Relaxed structures from a DFT study of an O vacancy near the interface of monoclinic HfO2(001) on amorphous SiO2

They can include metastable forms and reference structures, such as a clean host or a free molecule. Learned potentials proposed many of the starting structures, and made any amorphous part.

A reaction's end (H3Hf50NO177Si39), relaxed in r2SCAN:
270
Lattice="11.4649 0 0 0.1224 11.5557 0 0 0 26.6217" pbc="T T T"
O 0.534 4.09 0.048
O 10.483 1.852 0.104
O 2.869 8.649 0.073
O 7.935 8.859 0.127
O 3.439 11.325 0.088
O 1.163 6.74 0.195
O 6.129 4.17 0.297
O 2.768 2.299 0.51
O 0.58 9.317 0.492
O 7.444 0.27 0.621
O 9.649 5.299 0.552
Hf 5.67 11.418 0.682
O 5.452 7.025 0.762
Hf 3.539 6.791 0.944
Hf 9.992 9.028 0.978
Hf 0.771 2.243 1.22
Hf 7.74 4.507 1.231
Hf 9.115 0.8 1.401
Hf 4.709 3.2 1.378
Hf 2.394 10.103 1.54
Hf 0.13 5.594 1.582
O 3.596 4.908 1.747
Hf 6.818 8.003 1.685
O 1.179 0.32 1.774
O 8.297 2.704 1.804
O 5.848 9.744 1.892
O 10.632 7.37 2.01
O 5.463 1.459 2.358
O 10.123 10.702 2.404
O 0.907 3.784 2.542
O 7.743 6.177 2.463
O 3.282 8.369 2.56
O 10.807 1.759 2.743
O 8.611 8.681 2.737
O 6.287 4.037 2.819
O 1.673 6.288 2.821
O 3.844 10.978 2.777
O 3.538 2.866 3.234
O 10.331 5.132 3.244
O 8.135 0.572 3.288
O 1.235 9.744 3.27
O 5.885 7.596 3.503
Hf 0.205 0.013 3.656
Hf 7.136 2.311 3.682
Hf 2.615 4.632 3.697
Hf 9.493 6.982 3.718
Hf 4.828 9.365 3.746
Hf 3.966 1.065 4.026
Hf 1.764 7.945 4.129
Hf 8.664 10.317 4.104
Hf 10.855 3.365 4.156
Hf 6.315 5.702 4.173
O 1.928 0.801 4.407
O 8.849 3.051 4.507
O 4.316 5.411 4.471
O 6.65 10.045 4.459
O 11.222 7.565 4.579
O 5.86 1.327 5.032
O 1.305 3.647 5.1
O 8.217 5.94 5.119
O 10.546 10.56 5.059
O 3.64 8.26 5.158
O 11.141 1.478 5.347
O 6.594 3.794 5.384
O 2.056 6.09 5.417
O 8.948 8.399 5.394
O 4.366 10.734 5.351
O 3.589 2.046 5.911
O 1.358 8.98 5.928
O 8.277 11.31 5.94
O 10.493 4.394 5.968
O 5.954 6.601 6.061
Hf 1.585 1.743 6.287
Hf 8.474 4.065 6.348
Hf 6.275 10.968 6.298
Hf 3.922 6.37 6.377
Hf 10.848 8.63 6.358
Hf 9.903 0.421 6.725
Hf 5.313 2.758 6.712
Hf 3.101 9.66 6.747
Hf 0.769 5.077 6.786
Hf 7.696 7.358 6.798
O 2.12 11.446 7.039
O 8.971 2.244 7.141
O 4.349 4.537 7.124
O 6.711 9.136 7.109
O 11.321 6.875 7.259
O 6.209 1.055 7.657
O 1.642 3.364 7.707
O 10.88 10.279 7.672
O 8.572 5.663 7.772
O 4 7.964 7.771
O 4.774 10.528 7.936
O 0.095 1.296 7.962
O 7.014 3.635 7.99
O 2.435 5.931 8.042
O 9.348 8.2 8.072
O 4.284 2.444 8.545
O 2.002 9.306 8.525
O 8.832 0.087 8.551
O 11.151 4.727 8.63
O 6.666 7.052 8.693
Hf 7.906 1.881 8.908
Hf 1.084 11.116 8.886
Hf 3.318 4.221 8.968
Hf 5.659 8.82 8.952
Hf 10.239 6.532 9.096
Hf 4.7 0.603 9.279
Hf 0.154 2.909 9.366
Hf 7.107 5.219 9.424
Hf 9.38 9.835 9.4
Hf 2.488 7.555 9.468
O 2.695 0.286 9.645
O 7.385 9.548 9.743
O 5.098 4.917 9.83
O 9.632 2.428 9.892
O 0.518 7.119 9.981
O 6.588 0.843 10.253
O 2.014 3.194 10.293
O 11.268 10.15 10.265
O 8.969 5.396 10.395
O 4.422 7.745 10.399
O 7.329 3.308 10.532
O 5.113 10.23 10.528
O 0.465 1.035 10.56
O 2.83 5.606 10.624
O 9.706 7.952 10.8
O 4.308 1.611 11.066
O 2.107 8.82 11.132
O 8.966 10.921 11.194
O 11.234 3.877 11.254
Hf 2.325 1.208 11.529
O 6.728 6.122 11.524
Hf 9.196 3.655 11.592
Hf 4.723 5.916 11.613
Hf 7.036 10.461 11.622
Hf 10.621 0.077 11.812
Hf 6.119 2.2 11.79
Hf 0.145 8.271 11.783
Hf 3.849 9.441 11.938
Hf 1.533 4.591 12.012
O 2.964 11.114 12.305
O 5.011 3.873 12.433
Hf 8.409 7.049 12.413
O 7.467 8.756 12.399
O 1.481 6.822 12.571
O 9.617 1.69 12.797
O 2.52 2.882 12.835
O 11.039 9.931 12.839
O 7.196 0.677 12.875
O 4.012 7.644 13.008
O 7.589 3.093 13.059
O 9.355 4.977 13.084
O 5.409 10.537 13.093
O 0.582 0.507 13.226
O 3.295 5.307 13.244
O 10.52 7.101 13.22
Si 3.978 3.176 13.517
O 4.801 1.664 13.571
Si 8.222 1.72 13.645
Si 2.734 6.795 13.601
O 0.461 4.759 13.663
Si 10.591 5.595 13.964
O 1.631 9.459 14.126
Si 4.968 0.111 14.218
Si 0.549 10.802 14.299
O 8.116 6.945 14.387
O 3.753 11.246 14.949
O 3.879 3.531 15.044
O 2.348 7.163 15.124
O 8.18 1.626 15.265
O 6.062 0.226 15.391
H 0.272 3.18 15.414
Si 1.698 8.599 15.533
O 9.098 9.112 15.508
O 10.384 5.389 15.554
O 1.331 11.526 15.659
Si 8.318 7.702 15.789
Si 10.541 9.782 15.863
O 0.174 8.54 16.058
Si 6.854 1.349 16.228
H 0.241 1.787 16.248
H 10.387 2.735 16.196
Si 2.766 11.036 16.196
N 11.398 2.752 16.268
O 5.995 2.72 16.399
O 6.855 7.92 16.423
Si 4.599 3.556 16.477
O 2.653 9.439 16.541
O 4.816 5.118 16.788
O 9.105 6.938 17.014
Si 10.289 5.84 17.114
O 10.376 10.496 17.317
O 3.231 0.275 17.461
O 3.523 2.922 17.482
O 0.235 6.475 17.578
O 4.625 7.659 17.634
O 7.182 0.767 17.693
Si 6.107 8.321 17.779
Si 4.259 6.108 17.945
O 6.247 9.919 17.87
O 2.69 5.923 18.177
Si 3.058 1.633 18.322
O 9.975 4.734 18.299
Si 7.064 11.045 18.696
O 1.523 1.727 18.76
Si 1.261 6.301 18.803
Si 10.148 10.582 18.908
O 6.686 7.725 19.19
O 8.542 10.6 19.204
O 5.062 5.646 19.269
O 10.758 0.359 19.441
O 4.065 1.593 19.566
O 1.407 7.663 19.649
Si 10.719 4.37 19.727
O 10.839 9.34 19.703
O 0.685 5.135 19.762
Si 0.382 1.464 19.871
O 6.083 11.337 19.949
O 10.989 2.813 20.028
Si 6.196 6.46 20.07
O 7.449 5.506 20.363
Si 0.761 8.905 20.428
O 1.853 10.117 20.425
Si 4.872 0.741 20.66
O 9.84 4.859 21.007
O 1.18 0.98 21.226
O 5.819 1.743 21.488
O 5.494 6.851 21.494
O 3.827 11.537 21.535
Si 8.363 5.022 21.602
Si 2.22 11.223 21.569
O 5.223 4.219 21.971
O 0.491 8.523 21.992
O 7.746 3.602 22.161
Si 6.238 3.016 22.36
Si 5.038 5.72 22.56
O 8.318 6.177 22.766
O 1.747 10.578 23.006
O 3.542 5.851 23.095
Si 0.738 9.329 23.375
O 6.039 2.483 23.889
O 5.989 5.824 23.87
Si 7.38 6.59 24.038
O 10.784 9.828 23.953
O 10.109 0.711 24.333
O 1.686 4.723 24.348
O 7.105 8.156 24.289
O 11.244 2.987 24.411
Si 3.206 5.192 24.547
O 8.277 10.404 24.5
O 3.513 1.429 24.581
O 1.315 8.383 24.563
O 10.674 5.492 24.765
Si 9.804 10.769 24.802
Si 4.788 2.435 24.888
O 4.109 3.891 24.921
Si 0.321 4.368 25.061
Si 11.082 1.617 25.203
Si 7.268 9.417 25.307
O 8.108 6.013 25.38
O 1.112 1.063 25.671
O 3.451 6.23 25.704
O 5.935 10.206 25.721
Si 9.668 6.21 25.8
Si 2.747 1.093 25.973
O 10.118 7.724 26.011
Si 1.37 8.219 26.168
O 5.201 1.837 26.361
O 9.967 10.775 26.424

A reaction's end (H3Hf50NO177Si39), relaxed in r2SCAN:
270
Lattice="11.4649 0 0 0.1224 11.5557 0 0 0 26.6217" pbc="T T T"
O 0.534 4.09 0.048
O 10.483 1.852 0.103
O 2.869 8.649 0.073
O 7.935 8.859 0.127
O 3.439 11.325 0.088
O 1.163 6.74 0.195
O 6.128 4.17 0.296
O 2.768 2.299 0.51
O 0.58 9.316 0.492
O 7.444 0.27 0.621
O 9.649 5.298 0.553
Hf 5.67 11.418 0.682
O 5.452 7.025 0.761
Hf 3.539 6.791 0.943
Hf 9.992 9.028 0.978
Hf 0.771 2.243 1.22
Hf 7.739 4.507 1.231
Hf 9.115 0.8 1.401
Hf 4.709 3.2 1.378
Hf 2.394 10.103 1.54
Hf 0.13 5.594 1.582
O 3.596 4.908 1.746
Hf 6.818 8.003 1.685
O 1.178 0.32 1.774
O 8.297 2.704 1.804
O 5.847 9.744 1.891
O 10.632 7.37 2.009
O 5.463 1.458 2.358
O 10.122 10.702 2.404
O 0.906 3.783 2.542
O 7.742 6.176 2.462
O 3.282 8.368 2.56
O 10.807 1.759 2.743
O 8.61 8.68 2.736
O 6.286 4.037 2.818
O 1.672 6.288 2.822
O 3.843 10.978 2.777
O 3.538 2.866 3.234
O 10.331 5.132 3.244
O 8.135 0.572 3.288
O 1.234 9.743 3.269
O 5.884 7.596 3.503
Hf 0.205 0.013 3.655
Hf 7.136 2.31 3.682
Hf 2.614 4.632 3.696
Hf 9.493 6.982 3.718
Hf 4.827 9.365 3.746
Hf 3.966 1.064 4.026
Hf 1.764 7.945 4.129
Hf 8.664 10.317 4.104
Hf 10.855 3.365 4.156
Hf 6.314 5.702 4.172
O 1.928 0.801 4.407
O 8.848 3.051 4.507
O 4.316 5.411 4.47
O 6.65 10.045 4.459
O 11.222 7.565 4.579
O 5.86 1.327 5.032
O 1.304 3.647 5.099
O 8.217 5.94 5.119
O 10.546 10.56 5.059
O 3.639 8.26 5.158
O 11.141 1.478 5.346
O 6.594 3.794 5.383
O 2.056 6.09 5.417
O 8.948 8.398 5.394
O 4.365 10.734 5.351
O 3.589 2.046 5.91
O 1.357 8.98 5.928
O 8.277 11.309 5.94
O 10.492 4.394 5.968
O 5.954 6.601 6.061
Hf 1.585 1.743 6.287
Hf 8.474 4.065 6.348
Hf 6.275 10.968 6.298
Hf 3.922 6.37 6.376
Hf 10.848 8.63 6.358
Hf 9.903 0.421 6.725
Hf 5.313 2.757 6.712
Hf 3.101 9.66 6.747
Hf 0.768 5.077 6.786
Hf 7.696 7.358 6.797
O 2.12 11.446 7.039
O 8.971 2.244 7.14
O 4.349 4.537 7.123
O 6.71 9.136 7.108
O 11.32 6.875 7.259
O 6.209 1.055 7.657
O 1.642 3.364 7.706
O 10.88 10.279 7.672
O 8.572 5.663 7.771
O 3.999 7.964 7.771
O 4.773 10.528 7.936
O 0.094 1.295 7.961
O 7.013 3.635 7.989
O 2.435 5.931 8.042
O 9.347 8.2 8.072
O 4.284 2.444 8.544
O 2.002 9.306 8.525
O 8.832 0.087 8.551
O 11.151 4.727 8.63
O 6.666 7.052 8.693
Hf 7.906 1.881 8.908
Hf 1.083 11.116 8.886
Hf 3.317 4.221 8.968
Hf 5.658 8.82 8.952
Hf 10.238 6.532 9.096
Hf 4.7 0.603 9.278
Hf 0.154 2.909 9.366
Hf 7.107 5.219 9.424
Hf 9.379 9.835 9.4
Hf 2.488 7.555 9.468
O 2.695 0.286 9.645
O 7.385 9.548 9.743
O 5.098 4.917 9.829
O 9.631 2.428 9.891
O 0.518 7.118 9.981
O 6.587 0.843 10.252
O 2.013 3.194 10.292
O 11.268 10.15 10.265
O 8.969 5.396 10.394
O 4.422 7.745 10.398
O 7.329 3.308 10.531
O 5.112 10.23 10.528
O 0.464 1.034 10.56
O 2.83 5.606 10.624
O 9.706 7.952 10.799
O 4.308 1.611 11.065
O 2.107 8.819 11.132
O 8.965 10.92 11.194
O 11.233 3.877 11.253
Hf 2.325 1.209 11.528
O 6.727 6.122 11.524
Hf 9.196 3.654 11.592
Hf 4.722 5.916 11.612
Hf 7.035 10.461 11.622
Hf 10.621 0.076 11.813
Hf 6.118 2.2 11.79
Hf 0.145 8.271 11.783
Hf 3.848 9.441 11.938
Hf 1.532 4.591 12.012
O 2.962 11.113 12.304
O 5.01 3.874 12.433
Hf 8.408 7.049 12.412
O 7.465 8.755 12.398
O 1.481 6.822 12.571
O 9.617 1.69 12.796
O 2.52 2.882 12.834
O 11.039 9.93 12.84
O 7.195 0.677 12.874
O 4.012 7.644 13.008
O 7.588 3.093 13.058
O 9.354 4.976 13.083
O 5.408 10.538 13.093
O 0.581 0.507 13.228
O 3.295 5.306 13.244
O 10.52 7.101 13.219
Si 3.977 3.177 13.516
O 4.801 1.665 13.57
Si 8.221 1.72 13.644
Si 2.734 6.795 13.601
O 0.461 4.758 13.663
Si 10.59 5.595 13.963
O 1.631 9.46 14.127
Si 4.968 0.112 14.217
Si 0.55 10.802 14.301
O 8.116 6.945 14.387
O 3.752 11.249 14.948
O 3.879 3.53 15.044
O 2.348 7.162 15.124
O 8.179 1.626 15.264
O 6.062 0.226 15.391
H 0.284 3.18 15.419
Si 1.7 8.599 15.534
O 9.1 9.112 15.508
O 10.382 5.389 15.554
O 1.331 11.525 15.661
Si 8.319 7.702 15.789
Si 10.542 9.783 15.865
O 0.176 8.541 16.061
Si 6.854 1.349 16.228
H 10.394 2.744 16.196
Si 2.767 11.036 16.197
H 0.244 1.794 16.264
N 11.404 2.76 16.275
O 5.995 2.72 16.4
O 6.857 7.92 16.424
Si 4.599 3.555 16.477
O 2.657 9.438 16.54
O 4.815 5.118 16.788
O 9.107 6.939 17.014
Si 10.29 5.839 17.114
O 10.375 10.496 17.319
O 3.233 0.274 17.462
O 3.522 2.921 17.482
O 0.237 6.472 17.576
O 4.626 7.659 17.634
O 7.182 0.766 17.693
Si 6.108 8.321 17.779
Si 4.26 6.107 17.946
O 6.247 9.919 17.869
O 2.691 5.923 18.179
Si 3.057 1.632 18.322
O 9.974 4.735 18.3
Si 7.064 11.045 18.695
O 1.521 1.724 18.757
Si 1.262 6.301 18.803
Si 10.147 10.583 18.91
O 6.687 7.726 19.19
O 8.541 10.6 19.205
O 5.065 5.645 19.268
O 10.757 0.359 19.444
O 4.063 1.594 19.568
O 1.406 7.664 19.648
Si 10.719 4.371 19.728
O 10.837 9.34 19.704
O 0.685 5.136 19.763
Si 0.382 1.464 19.871
O 6.082 11.338 19.948
O 10.99 2.814 20.027
Si 6.198 6.461 20.07
O 7.451 5.507 20.364
Si 0.76 8.906 20.428
O 1.852 10.117 20.425
Si 4.871 0.741 20.66
O 9.84 4.859 21.008
O 1.181 0.981 21.225
O 5.819 1.743 21.488
O 5.494 6.851 21.493
O 3.827 11.536 21.535
Si 8.364 5.021 21.603
Si 2.22 11.223 21.569
O 5.223 4.219 21.971
O 0.491 8.522 21.992
O 7.747 3.601 22.161
Si 6.238 3.016 22.36
Si 5.039 5.72 22.56
O 8.318 6.176 22.767
O 1.746 10.578 23.006
O 3.542 5.85 23.095
Si 0.738 9.328 23.375
O 6.038 2.484 23.889
O 5.988 5.824 23.87
Si 7.38 6.589 24.038
O 10.784 9.827 23.953
O 10.109 0.711 24.332
O 1.685 4.726 24.348
O 7.105 8.155 24.289
O 11.246 2.986 24.41
Si 3.206 5.192 24.546
O 8.277 10.404 24.5
O 3.513 1.429 24.581
O 1.315 8.383 24.563
O 10.672 5.49 24.765
Si 9.804 10.769 24.802
Si 4.788 2.435 24.888
O 4.107 3.89 24.92
Si 0.321 4.368 25.06
Si 11.082 1.617 25.203
Si 7.268 9.417 25.307
O 8.107 6.013 25.381
O 1.112 1.061 25.671
O 3.451 6.23 25.704
O 5.935 10.206 25.721
Si 9.668 6.21 25.8
Si 2.746 1.092 25.973
O 10.118 7.723 26.01
Si 1.37 8.219 26.168
O 5.2 1.837 26.361
O 9.967 10.775 26.424

A reaction's end (H3Hf50NO177Si39), relaxed in r2SCAN:
270
Lattice="11.4649 0 0 0.1224 11.5557 0 0 0 26.6217" pbc="T T T"
O 10.513 1.825 0.127
O 0.519 4.08 0.084
O 2.897 8.645 0.107
O 7.948 8.809 0.102
O 3.463 11.328 0.09
O 1.187 6.734 0.238
O 6.203 4.168 0.319
O 2.801 2.305 0.516
O 9.644 5.331 0.506
O 0.607 9.317 0.527
O 7.478 0.248 0.637
Hf 5.706 11.402 0.683
O 5.468 7.018 0.773
Hf 3.559 6.788 0.989
Hf 10.01 9.023 0.985
Hf 0.802 2.245 1.239
Hf 7.8 4.5 1.269
Hf 9.146 0.791 1.42
Hf 4.761 3.201 1.392
Hf 0.144 5.592 1.601
Hf 2.429 10.11 1.559
Hf 6.84 7.993 1.687
O 1.213 0.324 1.781
O 8.342 2.694 1.829
O 3.645 4.904 1.771
O 5.878 9.738 1.898
O 10.648 7.365 2.014
O 5.501 1.461 2.374
O 10.156 10.699 2.415
O 7.771 6.182 2.482
O 0.936 3.787 2.562
O 3.314 8.371 2.585
O 8.632 8.687 2.732
O 10.841 1.761 2.757
O 6.323 4.035 2.842
O 1.705 6.285 2.832
O 3.883 10.983 2.784
O 3.57 2.868 3.235
O 10.334 5.128 3.236
O 8.166 0.573 3.3
O 1.273 9.754 3.284
O 5.909 7.598 3.51
Hf 0.244 0.021 3.668
Hf 7.176 2.313 3.704
Hf 2.653 4.634 3.711
Hf 9.518 6.994 3.726
Hf 4.867 9.373 3.76
Hf 4.005 1.073 4.035
Hf 1.801 7.952 4.144
Hf 8.697 10.32 4.112
Hf 10.888 3.372 4.171
Hf 6.346 5.709 4.19
O 1.967 0.812 4.417
O 8.883 3.059 4.526
O 4.349 5.412 4.495
O 6.684 10.051 4.473
O 11.254 7.578 4.578
O 5.896 1.341 5.048
O 1.339 3.665 5.112
O 8.251 5.957 5.132
O 10.579 10.577 5.061
O 3.679 8.277 5.173
O 11.181 1.497 5.347
O 6.633 3.813 5.404
O 2.095 6.11 5.433
O 8.98 8.416 5.387
O 4.405 10.755 5.357
O 3.627 2.084 5.908
O 1.395 9.005 5.929
O 8.312 11.334 5.938
O 10.53 4.418 5.972
O 5.989 6.63 6.067
Hf 1.624 1.774 6.294
Hf 6.312 10.996 6.309
Hf 8.511 4.092 6.365
Hf 3.959 6.397 6.395
Hf 10.884 8.655 6.356
Hf 9.936 0.451 6.722
Hf 5.347 2.783 6.727
Hf 0.804 5.102 6.801
Hf 7.732 7.38 6.805
Hf 3.14 9.688 6.754
O 6.762 9.166 7.126
O 2.175 11.483 7.05
O 9.012 2.276 7.151
O 4.41 4.576 7.159
O 11.353 6.897 7.253
O 6.249 1.089 7.671
O 1.687 3.395 7.718
O 10.918 10.316 7.659
O 8.61 5.695 7.784
O 4.043 7.999 7.782
O 0.136 1.332 7.948
O 4.821 10.561 7.942
O 7.055 3.668 8.013
O 2.484 5.962 8.061
O 9.387 8.235 8.051
O 8.856 0.117 8.533
O 4.308 2.471 8.543
O 2.036 9.336 8.512
O 11.188 4.755 8.64
O 6.696 7.074 8.699
Hf 7.955 1.916 8.923
Hf 1.126 11.155 8.885
Hf 3.37 4.258 8.991
Hf 5.707 8.853 8.961
Hf 10.272 6.567 9.094
Hf 4.756 0.643 9.296
Hf 0.199 2.936 9.374
Hf 9.421 9.872 9.377
Hf 7.139 5.25 9.451
Hf 2.53 7.607 9.474
O 2.76 0.281 9.676
O 7.439 9.553 9.776
O 9.678 2.476 9.898
O 5.136 4.93 9.901
O 0.566 7.162 9.942
O 11.295 10.165 10.224
O 6.638 0.888 10.271
O 2.063 3.225 10.299
O 9.003 5.422 10.41
O 4.467 7.785 10.405
O 0.501 1.032 10.511
O 7.375 3.345 10.547
O 5.19 10.289 10.522
O 2.874 5.658 10.656
O 9.724 7.971 10.756
O 4.372 1.709 11.063
O 2.148 8.937 11.108
O 9.02 11.028 11.149
O 11.303 3.914 11.273
Hf 2.363 1.288 11.504
Hf 9.267 3.7 11.601
O 6.753 6.191 11.554
Hf 7.121 10.518 11.625
Hf 4.744 5.987 11.665
Hf 0.132 8.352 11.722
Hf 10.675 0.066 11.847
Hf 6.171 2.269 11.805
Hf 3.886 9.552 11.901
Hf 1.602 4.659 12.039
O 3.143 11.256 12.384
Hf 8.426 7.086 12.468
O 7.63 8.851 12.472
O 5.051 3.91 12.559
O 1.483 6.98 12.564
O 2.585 2.975 12.833
O 11.103 9.958 12.75
O 7.248 0.761 12.889
O 9.695 1.711 12.865
O 0.841 0.85 13.031
O 4.042 7.808 13.008
O 7.662 3.164 13.05
O 9.43 5.004 13.107
O 5.54 10.55 13.092
O 10.491 7.173 13.231
O 3.312 5.503 13.298
O 4.765 1.614 13.636
Si 4.021 3.129 13.578
Si 2.732 7.001 13.593
Si 8.281 1.798 13.667
O 0.545 4.878 13.667
Si 10.655 5.671 13.958
O 1.68 10.042 14.239
Si 5.064 0.066 14.251
Si 0.926 0.015 14.411
O 7.993 6.867 14.426
H 8.257 10.138 14.908
O 2.288 7.592 15.038
H 11.179 11.549 14.982
O 3.854 3.544 15.087
N 9.193 10.47 15.103
O 4.085 10.894 15.162
O 8.202 1.822 15.303
O 6.188 0.348 15.366
H 9.149 11.433 15.4
Si 1.55 8.983 15.468
O 1.85 0.683 15.587
O 10.508 5.476 15.556
O 11.454 8.768 15.734
Si 8.024 7.107 16.009
Si 10.053 9.463 16.186
Si 6.873 1.498 16.25
Si 2.998 11.192 16.308
O 5.961 2.833 16.476
Si 4.542 3.654 16.531
O 6.568 7.576 16.5
O 9.066 8.247 16.478
O 2.29 9.771 16.695
O 4.632 5.242 16.805
O 8.503 5.884 16.999
Si 10.087 5.539 17.116
O 10.419 10.308 17.518
O 3.504 0.355 17.6
O 3.5 3.011 17.577
O 7.182 0.814 17.683
O 4.377 7.815 17.676
O 11.163 6.594 17.77
Si 5.94 8.297 17.789
O 6.345 9.863 17.754
O 2.361 6.098 17.933
Si 3.967 6.248 17.904
O 10.192 4.256 18.14
Si 3.097 1.703 18.419
Si 7.028 11.057 18.631
O 1.52 1.666 18.749
Si 0.985 6.387 18.743
Si 10.094 10.586 19.069
O 6.465 7.721 19.224
O 4.679 5.77 19.285
O 8.477 10.67 19.261
O 10.744 0.384 19.482
O 1.226 7.706 19.616
O 3.996 1.731 19.745
Si 10.743 4.246 19.693
O 0.631 5.142 19.716
O 5.947 11.338 19.8
Si 0.433 1.413 19.934
Si 5.948 6.427 20.046
O 10.71 9.412 20.005
O 11.117 2.784 20.226
O 7.186 5.409 20.238
Si 0.693 8.902 20.53
O 1.835 10.063 20.475
Si 4.855 0.734 20.673
O 9.668 4.854 20.743
O 1.246 0.92 21.261
Si 8.223 5.013 21.423
O 5.879 1.647 21.513
O 5.379 6.791 21.523
O 3.863 11.457 21.542
Si 2.26 11.153 21.611
O 5.171 4.137 22.004
O 7.714 3.593 22.076
O 0.549 8.44 22.08
Si 6.239 2.964 22.356
Si 5.005 5.645 22.598
O 8.233 6.204 22.554
O 1.798 10.528 23.054
O 3.528 5.786 23.167
Si 0.781 9.289 23.436
O 6.024 5.783 23.848
O 6.086 2.451 23.896
Si 7.404 6.595 23.915
O 10.826 9.813 23.979
O 7.102 8.151 24.226
O 10.131 0.691 24.345
O 11.186 2.994 24.445
O 1.756 4.556 24.423
O 8.309 10.372 24.496
O 3.56 1.436 24.597
Si 3.237 5.132 24.624
O 1.354 8.35 24.616
O 10.796 5.543 24.763
Si 9.829 10.749 24.815
Si 4.851 2.416 24.916
O 4.209 3.885 25
Si 0.343 4.342 25.091
Si 11.091 1.607 25.22
O 8.22 6.027 25.195
Si 7.284 9.383 25.284
O 1.141 1.084 25.659
Si 9.723 6.239 25.749
O 5.967 10.191 25.719
O 3.442 6.201 25.756
Si 2.773 1.101 25.98
O 10.169 7.748 26.003
Si 1.396 8.211 26.218
O 5.261 1.82 26.385
O 9.985 10.761 26.435
